Bi2FeAl3O9 (#55), chemically disordered alloy by r2SCAN+U => mean atomic volume 12.4 Å³/atom
SnY2Se4(30-1) slab (#12), terminated by 2 Se over Y, from the bulk band edges by HSE => VBM depth below vacuum 4.88 eV
LiC2O2 (#12), C vacancy (VC), 4i site at (0.36, 0, 0.33) by r2SCAN with HSE06 band edges => free-to-bound emission linewidth at 300 K (hole capture in charge state -1) 0.87 eV
ordered Ga0.25Al0.75N (#6), substitutional O impurity at the N site (ON), Wyckoff position 1a at (0.88, 0, 0.34), chemical potentials most favourable to the defect by r2SCAN with HSE06 band edges => formation energy E_f of the defect with charge +1 for a Fermi level at the top of the valence band -2.02 eV, formation energy E_f of the defect with charge -1 for a Fermi level at the top of the valence band 6.75 eV
Sc2S3 (#2), substitutional Hf impurity at the Sc site (HfSc), Wyckoff position 2i (0.33, 0.84, 0.48), at the chemical potential limit that most favours the defect by r2SCAN with HSE06 band edges => formation energy (E_F = E_g/2) -0.73 eV
SrPdGa3 (Cmcm), (001) surface, ending in half a plane of Ga over SrPdGa by r²SCAN => surface energy 1.05 J/m^2
Ni2Y3La2(001) slab (#12), terminated by half a plane of Y over La by r²SCAN => outward displacement of the outermost Y atoms relative to the slab centre -0.37 Å
Al4Mo(001) slab (#8), terminated by Al over Mo and, on the other side, terminated by 2 Al over 2 Al by r²SCAN => mean surface energy γ 1.77 J/m^2, mean tensile surface stress averaged over in-plane directions 0.8 N/m
Te4O9 (R-3), (0001) surface, ending in 3 O over 3 Te, 3 O and 3 O, from the bulk band edges by HSE => VBM depth below vacuum 7.39 eV
Ta4C3N(110) slab (#221), terminated by half a plane of Ta2C2 over Ta2CN by r²SCAN => outward displacement of the outermost Ta atoms relative to the slab centre -0.30 Å, outward displacement of the outermost C atoms relative to the slab centre -0.02 Å
alpha-VO4Te(001) slab, terminated by O over OTe by r2SCAN+U => bulk CBM minus lowest unoccupied surface-state energy 0.12 eV, direction-averaged surface stress (tensile positive) 1.3 N/m
CuC4ONH7Cl (C2/m), (110) surface, ending in O over H by r2SCAN+rVV10 => surface energy 0.11 J/m^2
BaIrP (P213), (110) surface, ending in Ba over BaIrP by r²SCAN => direction-averaged surface stress (tensile positive) 0.8 N/m
WMg3N4 (#31), N vacancy (VN), 2a (0, 0.14, 0.6) by r2SCAN with HSE06 band edges (remark: further charges may be stable) => (+/2+) thermodynamic transition level above the valence band edge 0.66 eV, (+/2+) thermodynamic transition level below the conduction band edge 4.16 eV, (0/+) thermodynamic transition level above the valence band edge 3.22 eV, (0/+) thermodynamic transition level below the conduction band edge 1.60 eV, (-/0) thermodynamic transition level above the valence band edge 3.85 eV, (-/0) thermodynamic transition level below the conduction band edge 0.98 eV
arsenopyrite FeAsS, S vacancy (VS) by r2SCAN with HSE06 band edges => (0/+) thermodynamic transition level above the valence band edge 0.60 eV, (0/+) thermodynamic transition level below the conduction band edge 0.68 eV, (-/0) thermodynamic transition level above the valence band edge 0.75 eV, (-/0) thermodynamic transition level below the conduction band edge 0.53 eV, (2-/-) thermodynamic transition level above the valence band edge 1.19 eV, (2-/-) thermodynamic transition level below the conduction band edge 0.10 eV
Ge3F8 (P21/c) by r2SCAN+rVV10 => mean atomic volume 13.0 Å³/atom
Ag2CaGeS4(100) slab (#121), terminated by 2 S over CaAg2Ge, from the bulk band edges by HSE => VBM depth below vacuum 5.41 eV
NiGe2 (#64), isolated In solute atom by r²SCAN (remark: it replaces Ge; with a chemical potential of 0.0 eV for the replaced atom) => solution energy E_sol (elemental solute reference) -0.16 eV
ordered Ga0.2Al0.8P (#44), substitutional Mg impurity at the Al site (MgAl), 4d (0, 0.2, 0.0), growth limit minimizing the defect's ΔH_f by r2SCAN with HSE06 band edges => formation energy (E_F = E_g/2) 0.69 eV
BiSr4I5 (#12), substitutional La impurity at the Sr site (LaSr), Wyckoff position 4i (0.5, 0, 0.76), at the chemical potential limit that most favours the defect by r2SCAN+rVV10 with HSE06 band edges (remark: further charges may be stable) => formation energy E_f of the defect with charge +1 for a Fermi level at the top of the valence band -0.66 eV, formation energy E_f of the defect with charge -1 for a Fermi level at the top of the valence band 2.82 eV, formation energy E_f of the defect with charge -2 for a Fermi level at the top of the valence band 5.25 eV
Nb2CaBa3O9(10-10) slab (#164), terminated by half a plane of BaCaO over 2 O, from the bulk band edges by HSE => VBM depth below vacuum 4.96 eV
Ta2Ti4C5 (#12) by r²SCAN => formation energy per atom -0.96 eV per atom
ZnGaInO4 (#10), Al-Ga pair (AlZn–GaZn), atomically ordered alloy by r²SCAN => binding energy of the complex (Al_Zn^{•} + Ga_Zn^{•} → (Al_Zn–Ga_Zn)^{••}, energy cost of separating the pair) -0.42 eV
L12 GaFe3 (#221), Fe vacancy migration, path: the easiest by r2SCAN on a learned potential's paths => barrier height for migration 1.11 eV